According to DFT-r2SCAN, Zn2HfGeO6 (#146) has a mass density of 7.464 g cm⁻³, an average nearest-neighbor distance ⟨dNN⟩ of 1.930 Å, a cell length a of 5.152 Å, a c-axis lattice parameter of 27.75 Å and an average Ge-site bond length (6 nearest neighbors) of 1.926 Å.